Computed values

IrRh5Si4 (space group C2/m) was studied in r2SCAN, where its average distance d_avg from Ir to the 11 nearest atoms equals 2.655 Å and its average distance d_avg from Rh to the 11 nearest atoms equals 2.667 Å.